Simulation summary

an isolated pair of neutral H and Au atoms, lowest electronic state found, head-on collision, by centre-of-mass energy
functional: scalar-relativistic LDA
remark: not checked against measurements
distance of closest approach (at 1 eV): 1.072 Å
distance of closest approach (at 3 eV): 1.018 Å
distance of closest approach (at 10 eV): 0.900 Å
distance of closest approach (at 30 eV): 0.740 Å
distance of closest approach (at 100 eV): 0.544 Å
distance of closest approach (at 300 eV): 0.3761 Å

B1-phase Al0.83Sc0.17N with Lu occupying 8.33% of cation sites, stress-free, one quasi-random Al36Sc8Lu4N48 cell
functional: HSE06 on r2SCAN+rVV10 geometries
remark: not checked against measurements
highest filled level relative to the wurtzite phase's (aligned at the anions): 1.23 eV
lowest empty level relative to the wurtzite phase's (aligned at the anions): -0.91 eV